Simulation summary

According to transition-state theory on optB88-vdW//r2SCAN+rVV10 (no better than guessing on published processes), the initial uptake of MoCl5 after the inhibitor (dimethylamino)trimethylsilane (100 Pa; a full layer wherever it stays) on bare Mo(110) vs. AlN(0001), surface Al atoms ¾ NH2-capped and ¼ NH3-capped (P_prec = 10 Pa) (remark: r2SCAN+rVV10 missed its lab check on sticking probabilities; first steps on ideal surfaces, not a film's selectivity; this approach missed its lab check on selectivity; uptake on AlN may be too low; uptake on Mo(110) may be too high) has a log10 of the uptake selectivity for Mo(110) over AlN (ratio of rates) at 250 °C of 2.9, a log10 of the uptake selectivity for Mo(110) over AlN (ratio of rates) at 400 °C of 3.4 and a log10 of the uptake selectivity for Mo(110) over AlN (ratio of rates) at 550 °C of 3.6.

At the r2SCAN level, an In atom (bonded to 5 O; 3.25 Å from the defect) at interstitial H (charge +1; as a hydroxyl; nearest metals Zn at 2.3 Å, Ga at 2.4 Å, Ga at 2.7 Å, Zn at 2.8 Å and Zn at 3.2 Å) in amorphous In-Ga-Zn-O (In:Ga:Zn = 1:1:4) (remark: such values missed their lab check, which had only other elements; a learned potential made the glass; includes a lasting rearrangement of the glass) shows a C_Q (e²qQ/h) of ¹¹⁵In of 287 MHz and a η_Q of 0.69.

According to ωB97M-V//ωB97X-D3(BJ), the gas-phase reaction SnHBr⁻ → SnH + Br⁻ (remark: not checked against measurements) has an energy change on dissociation at 0 K of 1.47 eV.

At the B2GP-PLYP-D3(BJ)//ωB97X-D3(BJ) level, gaseous LaCl2Br (name: bromodichlorolanthanum) shows an ionization energy without geometry relaxation of 10.58 eV.

At the HSE06 level, w-GaN:Y with Y at 33.3% of cation sites (stress-free, Ga32Y16N48 SQS supercell, one configuration, monodomain) (remark: not checked against measurements) shows a stress-form piezoelectric constant (e33) of 1.85 C/m², a stress-form piezoelectric constant (e31) of -0.66 C/m², a stress-form piezoelectric constant (e15) of -0.34 C/m² and a substrate-clamped piezoelectric coefficient (e31,f) of -1.66 C/m².

According to r2SCAN, interstitial H in amorphous InGaZnO4 (remark: a learned potential made the glass; not checked against measurements; in r2SCAN it would probably ionise first at some sites) has a lowest single-hop barrier, standard deviation over sites (q = -1, H moves among the metals) of 0.33 eV.

At the PBEsol level, C-segregated Cu(001)/TiN(001) coincidence interface (1 solute per 0.83 nm², 13:9 surface unit cell match, twist angle 33.7°, TiN strain 1.5% and 1.5%) (remark: the same calculation in r2SCAN missed its lab check; an idealized interface, with no sites tried inside the TiN) shows a solute-induced change in the work of separation per solute atom in the Rice-Wang model, solute on the Cu side after fracture (negative = embrittling) of 0.12 eV.

According to PBEsol, w-AlN:Gd with Gd at 8.33% of cation sites (zero stress, one Al44Gd4N48 SQS supercell, coherent switching path through the planar layered-hexagonal structure) (remark: the same calculation in r2SCAN+rVV10 missed its lab check; real films switch at far lower fields) has a forward intrinsic coercive field (maximum-slope estimate from the switching path) of 25.6 MV/cm and an intrinsic switching field from the maximum slope of the energy path, backward of 25.6 MV/cm.

At the transition-state theory with Eckart tunneling on r2SCAN-D4//ωB97X-D3(BJ) level, the vapor-phase conversion of SiHCl3 and CH3 into SiHCl2 and CH3Cl by an abstraction mechanism shows a log₁₀[k_∞(100 °C)/(cm³ molec⁻¹ s⁻¹)] of -29.0, a log₁₀[k_∞(200 °C)/(cm³ molec⁻¹ s⁻¹)] of -25.4, a log₁₀[k_∞(300 °C)/(cm³ molec⁻¹ s⁻¹)] of -23.1 and a log₁₀[k_∞(400 °C)/(cm³ molec⁻¹ s⁻¹)] of -21.5.

According to r2SCAN, Mn replacing Ga at an edge-type threading dislocation with an a-type Burgers vector in Ga1 N1 (space group P63mc, no. 186) (Burgers vector 1/3⟨11-20⟩, line along [0001], glide plane (1-100), core structure: 5/7 ring, one defect per 10.4 Å of line) (remark: not checked against measurements) has a (+1/-1) transition level above the bulk valence band maximum for the defect at the dislocation core of 1.50 eV, a (+2/+1) transition level above the bulk valence band maximum for the defect in bulk material of 0.42 eV, a (+1/0) transition level above the bulk valence band maximum for the defect in bulk material of 0.80 eV and a (0/-1) transition level above the bulk valence band maximum for the defect in bulk material of 1.42 eV.

At the scalar-relativistic r2SCAN level, a free pair of neutral tin and iodine atoms (Sn → I (at rest), vs. E_lab, classical scattering on the repulsive part of V(r), lowest state found) (remark: not checked against measurements) shows a nuclear stopping cross section per target atom at a projectile energy of 194 eV of 563 eV Å², a nuclear stopping cross section per target atom at a projectile energy of 581 eV of 1080 eV Å², a nuclear stopping cross section per target atom at a projectile energy of 1935 eV of 2050 eV Å² and a nuclear stopping cross section per target atom at a projectile energy of 5806 eV of 3280 eV Å².

At the r2SCAN-D4//ωB97X-D3(BJ) level, the gas-phase EI fragmentation GaFI + e⁻ → [GaF]⁺ + I + 2e⁻ (remark: not checked against measurements) shows a thermochemical threshold at 0 K of 11.47 eV.

According to r2SCAN, a Ga atom (bonded to 4 O; to 5 O without the defect; 3.98 Å from the defect) at interstitial H (charge -1; as H on metal; nearest metals Zn at 1.7 Å, Zn at 1.9 Å, Zn at 2.3 Å, Zn at 2.8 Å and Zn at 3.0 Å) in amorphous GaZnO_x (Ga/Zn = 1/1) (remark: not checked against measurements; a learned potential made the glass; usually not the lowest form at this charge; includes a lasting rearrangement of the glass; without the cell's charged background, about 0.2 eV higher per unit of positive charge; with the core hole its sign may differ) has a Ga 1s binding energy shift in the initial-state approximation, relative to the Ga mean in the pristine film of 0.15 eV and a Ga 1s binding energy shift without final-state effects, relative to the same atom in the absence of the defect of 0.05 eV.

According to r2SCAN, an In atom (neighbours O at 2.07, 2.07, 2.12, 2.16 and 2.23 Å; nearest metal In at 3.07 Å; 2.5 Å from the defect) at an O vacancy (charge +2; the missing O was bonded to 2 In, 1 Ga and 1 Zn; nearest metals Zn at 2.1 Å, In at 2.5 Å, In at 2.5 Å, Ga at 2.7 Å and In at 3.5 Å) in amorphous In-Ga-Zn oxide (In:Ga:Zn = 3:1:1) (remark: not checked against measurements; a learned potential made the glass; includes a lasting rearrangement of the glass; without the cell's charged background, about 0.2 eV higher per unit of positive charge; with the core hole its sign may differ) has an In 1s binding energy shift in the initial-state approximation, relative to the In mean in the pristine film of 0.08 eV and an In 1s binding energy shift without final-state effects, relative to the same atom in the absence of the defect of 0.44 eV.

At the transition-state theory on optB88-vdW//r2SCAN+rVV10 level, tricarbonyl(1,3-cyclohexadiene)ruthenium adsorbed on a full inhibitor layer of butylphosphonic acid (bound by BuPO3H2 → PC4H10O3* + ½ H2; 5.6 per nm²), less one molecule per cell, on bare TiN(100) (1.78 nm² cell, gas at 10 Pa) (remark: not checked against measurements; with estimated vibrations) shows a log10 of the equilibrium fractional coverage by the intact molecule at 250 °C, ignoring reactions of -7.7.

According to optB88-vdW//r2SCAN+rVV10, tricarbonyl(1,3-cyclohexadiene)ruthenium adsorbed on a full inhibitor layer of butanal (bound by butanal → C4H7O* + ½ H2; 3.8 per nm²), less one molecule per cell, on pristine Ru(0001) (in-plane cell area 1.57 nm²) (remark: not checked against measurements; it binds more strongly between the inhibitors; the inhibitors move aside, over an unknown barrier) has an adsorption energy for molecular (undissociated) adsorption, negative if favourable of -0.88 eV.

According to r2SCAN+rVV10, a surface Rh atom (bonded to 9 Rh, and to O of the adsorbate; 0.1 Å above the adsorbate-free surface's top heavy atom; one of 6 alike) beside the adsorbed product of the step O2 → O* + O* (O2 dissociates at its O-O bond) on bare Rh(111) surface (adsorbed at an areal density of 1.01/nm²) (remark: the product may have lower forms) has a shortest Rh–Rh bond length of 2.61 angstrom, a maximum bond distance r_max(Rh–Rh) of 2.74 angstrom and a r(Rh_surf–O_ads) of 1.98 angstrom.

According to r2SCAN, the Hf PKA in Hf1 O2 (monoclinic baddeleyite structure, axes a < b < c, β = 99°, bonded to 7 O, 192-atom cell at 0 K, kicked along [1 0.27 -0.19], 39° from pointing at a bonded neighbour, on a line that passes 0.9 Å from the O atom 4.3 Å ahead, one trajectory after a recoil of 11.9 eV) (remark: not checked against measurements; may be off, as a trajectory didn't conserve energy well) has a highest potential energy of any trajectory frame, referenced to the ideal crystal of 9.62 eV.

At the ωB97M-V//ωB97X-D3(BJ) level, gaseous Mo(CO)3(PF3)⁺ (cation of: tricarbonyl(trifluorophosphine)molybdenum) shows a ground state multiplicity M of 2.

According to RPBE on r2SCAN+rVV10 geometries, single Zn atom on suspended single-layer 1H-WS2 with one V_S in the top face (remark: the same calculation in r2SCAN+rVV10 missed its lab check) has a binding energy at the global-minimum site with respect to the free atom, positive if bound of -0.51 eV, an energy at the penetration transition state, referenced to the free atom of 6.10 eV, a most favourable site energy, adatom on the perfect sheet taken as zero of 0.38 eV and a transition-state energy for passing through the sheet, relative to an adatom on the pristine sheet of 5.97 eV.

According to ωB97M-V without VV10//ωB97X-D3(BJ), gaseous Ru(OAc)2 (name: bis(acetato)ruthenium) (remark: not checked against measurements) has an electronic contribution to the mean static polarizability of 14.0 Å³.

According to r2SCAN, near-interfacial V_O defect with one Cl atom added, a-SiO2 on a-InGaZnO4 (depth in a-SiO2 = 0.3 Å, relative to interface 1) (remark: one site in one model; a nearby site is lower; a lower state of another sort isn't counted; not checked against measurements) has a binding energy E_b referenced to an isolated Cl atom, positive for a bound state, for the Fermi level at the valence band maximum of amorphous InGaZnO4 of 1.77 eV, a binding energy of Cl relative to a free Cl atom (positive if bound), Fermi level at midgap of amorphous InGaZnO4 of 2.53 eV and an E_b(Cl) at E_F = E_C of a-InGaZnO4 (vs. free Cl atom, E_b > 0 means bound) of 3.28 eV.

At the HSE06 level, F at an interstitial site in Hf1 O4 Zr1 (space group P21, no. 4) (ordered phase of the alloy) (remark: a lower state may be missing; the guest may have taken a host atom's site; the carriers may be the host's own; a charge may not be stable; this method missed its lab check) shows a highest thermodynamically stable charge state of 3 e.

According to scalar-relativistic r2SCAN, a free pair of neutral lithium and scandium atoms (energetically most favorable electronic state identified) has a highest occupied orbital eigenvalue ε_H at 0.3 Å of -3.55 eV, a highest occupied orbital eigenvalue ε_H at 0.35 Å of -3.56 eV, a highest occupied orbital eigenvalue ε_H at 0.4 Å of -3.40 eV, a highest occupied orbital eigenvalue ε_H at 0.45 Å of -3.10 eV, a highest occupied orbital eigenvalue ε_H at 0.5 Å of -2.73 eV and a highest occupied orbital eigenvalue ε_H at 0.6 Å of -4.19 eV.